First-principles data

crystal, symmetry, system, functional, cell volume per atom [Å³/atom]
BeAlBO4, Pc, -, r2SCAN, 8.6
Mg2ZrAu, P4_2/mmc, -, r2SCAN, 19.6
La2Co2Ru, C2/m, -, r2SCAN, 22.2
ordered Hf0.5Zr0.5Fe2, F-43m, -, r2SCAN, 14.7
Sr3In2N4, C2/c, NSP calculation, r2SCAN, 17.8
Cu2FeAlSe4, I-42m, -, r2SCAN, 21.4
GeSe2, C2/m, -, r²SCAN+rVV10, 27.1
MgOs2Zn5, Amm2, -, r2SCAN, 14.0
MgPNS2, P-3, -, r²SCAN+rVV10, 17.5
In3Ti2N5, P-3, -, r2SCAN, 13.2
Ba2V2Se5, Pbam, -, r2SCAN, 28.3
Ti4Mn6AlGe, I4mm, -, r2SCAN, 14.2
CaCuNiTe3, P3m1, -, r2SCAN, 25.8
Hf4PtSi5, P4_2/nmc, -, r2SCAN, 16.7
LiNi5CoO8, Immm, -, r²SCAN+U, 9.2
BaAu3GaS4, C2/m, -, r2SCAN, 24.9